Computed values

Crystal, Symmetry, Case, Theory, Remark, Result
ZrPdIn₂, P4/mmm, "neutral Zr on the Pd site (ZrPd), supercell size: 32 atoms", SCAN+rVV10, -, mean density of states in a window of roughly ±0.4 eV centred on EF 0.455 states/eV per atom
La₂Pd₄GaAl₃, C222, -, OFR2, -, mean density of states in a window of roughly ±0.4 eV centred on EF 0.654 states/eV per atom
TaPd6Bi, P4/mmm, -, LDA, -, mean density of states in a window of roughly ±0.4 eV centred on EF 0.570 states/eV per atom
ordered Ba₁.₅Sr₀.₅Si₃, Amm2, -, GAM, -, mean density of states in a window of roughly ±0.4 eV centred on EF 0.506 states/eV per atom
Ti3Rh2Pt2, C2/m, -, r²SCAN, -, mean density of states in a window of roughly ±0.4 eV centred on EF 0.748 states/eV per atom
HfZrMoZn, P4mm, "neutral Zr-on-Zn antisite, 32-atom cell", HSE06, -, mean density of states in a window of roughly ±0.4 eV centred on EF 0.682 states/eV per atom
Co₂In₂SnBi, Cm, -, r²SCAN, -, mean density of states in a window of roughly ±0.4 eV centred on EF 0.734 states/eV per atom
Lu₄NiGa₁₂, Im3̄m, "substitutional Hf on the Lu site (HfLu), 1 in every 8 substituted", r2SCAN+rVV10, -, mean density of states in a window of roughly ±0.4 eV centred on EF 0.263 states/eV per atom
Ta₂Nb₂MoP₅, P6̄m2, "neutral native Ta interstitial (Taᵢ), supercell size: 30 atoms", r2SCAN+SOC, -, mean density of states in a window of roughly ±0.4 eV centred on EF 0.356 states/eV per atom
Cs₄TlBi₃, Pmm2, "neutral Tl on the Bi site (TlBi) (site 2 of 3), supercell size: 32 atoms", PBEsol, -, mean density of states in a window of roughly ±0.4 eV centred on EF 0.479 states/eV per atom
Y₂CuNi₃Ge₄, P4̄m2, -, rev-vdW-DF2, -, mean density of states in a window of roughly ±0.4 eV centred on EF 0.462 states/eV per atom
PtAg₃, Pm3̄m, "substitutional Al on the Pt site (AlPt), 1 in every 8 substituted", HSEsol, -, mean density of states in a window of roughly ±0.4 eV centred on EF 0.210 states/eV per atom
CaAuZnGa₂, Imm2, "neutral Au on the Ga site (AuGa) (4-fold site), supercell size: 25 atoms", HSE06, -, mean density of states in a window of roughly ±0.4 eV centred on EF 0.339 states/eV per atom
4H-metallic silver, P6₃/mmc, "substitutional Ga impurity (GaAg) (site 2 of 2), 6.25% Ga doping", HSE06, -, mean density of states in a window of roughly ±0.4 eV centred on EF 0.281 states/eV per atom
Ni₃CuAl₄, Im3̄m, -, PBEsol, -, mean density of states in a window of roughly ±0.4 eV centred on EF 0.347 states/eV per atom
V₂Pd, Fd3̄m, -, PBEsol, -, mean density of states in a window of roughly ±0.4 eV centred on EF 0.957 states/eV per atom
Mg₄AlSn, P4/mmm, "substitutional Zn on the Al site (ZnAl), 1 in every 4 substituted", r²SCAN, -, mean density of states in a window of roughly ±0.4 eV centred on EF 0.323 states/eV per atom
URuSn, P31m, -, PBEsol+D3(BJ)-ATM, -, mean density of states in a window of roughly ±0.4 eV centred on EF 1.847 states/eV per atom; spin polarisation of the electronic states near the Fermi level 61.56 %; largest on-site spin moment 1.364 μ_B
ZrRh₂Cu, P4/mmm, "substitutional Pt on the Cu site (PtCu), 1 in every 8 substituted", HISS, doubtful, mean density of states in a window of roughly ±0.4 eV centred on EF 0.477 states/eV per atom
Ti₃Ni₄, R3̄, "substitutional Li on the Ti site (LiTi), 1 in every 12 substituted", r²SCAN, -, mean density of states in a window of roughly ±0.4 eV centred on EF 0.770 states/eV per atom
TiMo₂GaC₂, P6₃/mmc, "substitutional Cd on the Ga site (CdGa), 1 in every 8 substituted", HISS, -, mean density of states in a window of roughly ±0.4 eV centred on EF 0.325 states/eV per atom
Ti₃AlC, R3̄m, "substitutional Cd on the Al site (CdAl), 1 in every 7 substituted", r²SCAN, -, mean density of states in a window of roughly ±0.4 eV centred on EF 0.622 states/eV per atom
BaNb₄O₆, P4/mmm, "substitutional Ca on the Ba site (CaBa), 1 in every 4 substituted", PBEsol, -, mean density of states in a window of roughly ±0.4 eV centred on EF 0.270 states/eV per atom
Sr₂MgIr₃Sb₄, P4̄m2, -, HSE06, -, mean density of states in a window of roughly ±0.4 eV centred on EF 0.392 states/eV per atom
tantalum monoboride (TaB), Cmcm, -, PBEsol, -, mean density of states in a window of roughly ±0.4 eV centred on EF 0.208 states/eV per atom
diiron silicide (Fe₂Si), P3̄m1, -, rMGGAC, -, mean density of states in a window of roughly ±0.4 eV centred on EF 0.701 states/eV per atom; spin polarisation of the electronic states near the Fermi level -31.09 %; largest on-site spin moment 2.726 μ_B
TiNbGaAl, Pmmm, "Ge substituting for Ga, 1 in 8", HSE06, -, mean density of states in a window of roughly ±0.4 eV centred on EF 0.410 states/eV per atom
Cu₂Cr₃SbSe₈, R3̄m, -, r2SCAN+rVV10, -, mean density of states in a window of roughly ±0.4 eV centred on EF 0.286 states/eV per atom; spin polarisation of the electronic states near the Fermi level 15.02 %; largest on-site spin moment 3.004 μ_B
MgCrFe₂B₄, Pmmm, "substitutional N on the B site (NB) (3-fold site), 1 in every 16 substituted", r²SCAN, "doubtful: the cells may be in different spin or electronic states, so their differences needn't come from the stated change", mean density of states in a window of roughly ±0.4 eV centred on EF 0.418 states/eV per atom; spin polarisation of the electronic states near the Fermi level -6.75 %; total spin magnetic moment of the cell 20.97 μ_B
bismuth monophosphide (BiP), P2/m, -, HSE06, -, mean density of states in a window of roughly ±0.4 eV centred on EF 0.114 states/eV per atom
Sr₂Pd, I4/mmm, "substitutional Pt on the Pd site (PtPd), 1 in every 9 substituted", HSE06, -, mean density of states in a window of roughly ±0.4 eV centred on EF 0.517 states/eV per atom
YPd₃S₄, Pm3̄n, -, r²SCAN, -, mean density of states in a window of roughly ±0.4 eV centred on EF 0.272 states/eV per atom